{"formula": "single interstitial K atom in a-TiSi2O6", "case": "ε_F = E_g/2, referenced to the VBM", "xc": "r2SCAN meta-GGA", "remark": "not checked against measurements; a learned potential made the glass", "most stable charge state [e]": 1}
{"formula": "amorphous phase of In-Ga-Zn-O with 5:1:6 cation stoichiometry", "case": "Zn atom (bonded to 4 O; 3.92 Å from the defect) at an O vacancy holding two H (charge +2; as one H on metal and a hydroxyl; the missing O was bonded to 1 In, 1 Ga and 1 Zn; nearest metals Zn at 1.7 Å, Ga at 2.0 Å, In at 2.8 Å, Zn at 3.3 Å and Zn at 3.3 Å)", "xc": "r2SCAN meta-GGA", "remark": "such values missed their lab check; a learned potential made the glass", "zinc-67 quadrupolar coupling C_Q [MHz]": 32.8, "quadrupolar asymmetry": 0.63}
{"formula": "zinc-blende Si0.5Ge0.5", "case": "pair made of a missing Si atom and substitutional P on the Ge site (VSi–PGe), an ordered alloy, charge -1, spin 1, about C3v symmetry, nucleus: P with 3 Si at 2.30 Å, part of the defect, 3.72 Å from the atom with the most spin", "xc": "DD-PBE0 on HSE06 geometries", "remark": "the ground state is unsure", "integrated spin magnetization in the atom's Voronoi volume [electrons]": 0.014}
{"formula": "m-hafnium dioxide", "case": "Ta interstitial defect (Ta_i), charge 0, spin 1/2, about C1 symmetry, nucleus: Hf with 7 O at 2.02 to 2.23 Å, 3.35 Å from the atom with the most spin", "xc": "HSE06 hybrid DFT", "remark": "hardly checked against measurements for such a metal; the orbital term is left out, and may be large; the isotropic part lacks core polarization", "isotropic hyperfine coupling constant of ¹⁷⁷Hf [MHz]": 7.93, "¹⁷⁷Hf dipolar HFC A_dip (A∥ = A_iso + 2A_dip) [MHz]": 0.20}
{"formula": "XeF2 on clean α-Al2O3(0001)", "case": "coverage 0.73 per nm², reacted: split into Xe (on Al) and 2 × F (on Al), 2 Xe-F bonds opened", "xc": "ωB97M-V//r²SCAN+rVV10", "remark": "not checked against measurements; other products may be lower", "reaction energy for chemisorption from the gas, with reaction at the surface (negative = exothermic) [eV]": -3.04}
{"formula": "amorphous In-Ga oxide (In:Ga = 1:5)", "case": "Ga atom (with a share of the trapped electrons; neighbours O at 1.90, 1.90 and 1.92 Å; nearest metal Ga at 2.56 Å; 1.35 Å from the defect) at an O vacancy (charge 0; the missing O was bonded to 4 Ga; nearest metals Ga at 1.3 Å, Ga at 1.6 Å, Ga at 2.3 Å, Ga at 2.3 Å and Ga at 3.4 Å)", "xc": "r2SCAN meta-GGA", "remark": "not checked against measurements; a learned potential made the glass; with the core hole its sign may differ", "initial-state contribution to the Ga 1s binding energy shift from the average over Ga atoms in the defect-free film [eV]": -0.02, "Ga 1s binding energy shift without final-state effects, relative to the same atom in the absence of the defect [eV]": 0.23}
{"formula": "Co segregant at the N-terminated Cu(111)/TiN(111) coincidence interface", "case": "solute coverage 1 atom per 0.66 nm², 4:3 coincidence cell, 30° rotation, TiN strained -2.4% and -2.4%", "xc": "r2SCAN meta-GGA", "remark": "not checked against measurements; an idealized interface, with no sites tried inside the TiN", "surface segregation energy, substitutional solute in bulk Cu to the Cu fracture surface, negative if bound [eV]": 0.01}
{"formula": "added copper atom in amorphous SiO2 of normal density made by bond switching", "case": "charge state +1, E_F at midgap, averaged over the lowest-energy site of each cell", "xc": "PBEsol on r²SCAN geometries", "remark": "not checked against measurements; the glass is a bond-switching model", "E_sol vs. bulk Cu [eV]": 2.25, "solution energy relative to a free Cu atom [eV]": -1.83}